1. cubic rubidium molybdenum sulfide (Rb₄MoS₄) (P4̄3m): r²SCAN+rVV10 net spin moment 0.22 μB/atom